Formula; Space group; Theory; Energy at which direct absorption first reaches 1 per micrometre [eV]; Calculated onset–gap separation (E_onset − E_gap) [eV]; Energy at which direct absorption first reaches 10 per micrometre [eV]; Direct contribution to the absorption coefficient at 589 nm [per μm]; Limiting efficiency of a 0.5-micrometre-thick solar cell based on the direct absorption spectrum [%]
orthorhombic MgLaRbS3; Cmcm, no. 63; r2SCAN+rVV10 shifted to the HSE06 gap; 4.04; 0.18; 4.34; 0.00; 0.0
rhombohedral Al11NaO17; R3m, no. 160; r2SCAN shifted to the HSE06 gap; 7.08; 0.71; 7.58; 0.00; 0.0
monoclinic AlS; C2/m, no. 12; r2SCAN+rVV10 shifted to the HSE06 gap; 3.82; 1.21; 4.02; 0.00; 0.3
monoclinic FeLiF5; C2/c, no. 15; r2SCAN+U shifted to the HSE06 gap; 3.39; 0.20; 4.23; 0.00; 1.3
C12H12N10NiO4S2; P-1; r2SCAN+rVV10 shifted to the HSE06 gap; 3.67; 0.11; 4.73; 0.00; 0.6
trigonal HgLaNaF6; P3, no. 143; r2SCAN shifted to the HSE06 gap; 5.79; 0.40; 6.22; 0.00; 0.0
TiGeVO6; P42nm; r2SCAN+U shifted to the HSE06 gap; 3.19; 0.15; 4.13; 0.00; 2.3
monoclinic SrSiP2O8; C2/m, no. 12; r2SCAN shifted to the HSE06 gap; 8.46; 0.97; 9.35; 0.00; 0.0
orthorhombic PtBaH4; Immm, no. 71; r2SCAN shifted to the HSE06 gap with spin–orbit coupling; 2.93; 0.20; 3.29; 0.00; 4.8
TlMnNpBr6; P-31c; r2SCAN+U+rVV10 shifted to the HSE06 gap; 4.57; 0.88; 4.66; 0.00; 0.1
monoclinic Mn5CoO12; C2/m, no. 12; r2SCAN+U+rVV10 shifted to the HSE06 gap; 2.92; 0.20; 3.10; 0.00; 5.1
KOH; Cmc21; r2SCAN shifted to the HSE06 gap; 5.91; 0.31; 6.75; 0.00; 0.0
rhombohedral CaRb3Cs3Cl8; R-3m, no. 166; r2SCAN+rVV10 shifted to the HSE06 gap; 6.24; 0.04; 7.26; 0.00; 0.0
tetragonal TcCs2Cl5F; I4mm, no. 107; r2SCAN+rVV10 shifted to the HSE06 gap; 3.61; 0.20; 3.66; 0.00; 0.8
PbHfBr6; C2/m; r2SCAN+rVV10 shifted to the HSE06 gap; 3.74; 0.00; 3.85; 0.00; 0.4
NaHfO(PO4); C2/c; r2SCAN shifted to the HSE06 gap; 6.72; 0.34; 6.90; 0.00; 0.0